DFT results

[ωB97X-D3(BJ)] intermediate species in the vapor-phase ligand exchange of Ru(CH₃)₂Cl₂ with Al(CH₃)₃ producing Ru(CH₃)₃Cl and Al(CH₃)₂Cl, total spin 1, having the pre-existing bonds as well as the new ones: net spin population on the first reactant's atoms = 1.92
[r2SCAN+rVV10] Ba-substituted polar orthorhombic ZrO₂ with Ba on 6.25% of cation sites and 3.12% of the O sites vacant to compensate it, ε = 0% (biaxial), (111) film, Zr₃₀Ba₂O₆₂ SQS supercell, uniform P reversal, oxygen moving across the cation planes via a Pbcm structure (remark: not checked against measurements): switching barrier = 112.7 meV per formula unit, energy of the reversed state relative to the start, with the dopants left in place = 0.1 meV per formula unit, spontaneous polarization (half the charge switched along c) = 59.7 μC/cm², spontaneous polarization (normal to the film) = 34.6 μC/cm²
[r2SCAN+rVV10] OH-terminated α-Al₂O₃(0001) with a bridging-OH coverage of 15.3 per nm², reaction O-H* + (O)2TiCl2* → (O)3TiCl* + HCl (later ligand exchange; following O-H* + TiCl4 → O-TiCl3* + HCl and then O-H* + O-TiCl3* → (O)2TiCl2* + HCl; the grafted Ti is bonded to two O and one OH of the surface), 1.37 nm² surface cell (remark: the saddle covers only part of the step): zero-point correction to the activation barrier = -0.06 eV
[r2SCAN+rVV10 on rev-vdW-DF2 geometries] bare (001)-oriented monoclinic ZrO₂ surface, ordered monolayer of the carboxylic acid C5H10O2 (R-COOH → RCOO* + H*, R = butyl, H* on a surface anion) (remark: this kind of calculation missed its lab check; at one density or more, includes a rearrangement of the surface): packing density with the lowest energy per molecule (out of 2.48 and 3.73) = 2.48 molecules/nm²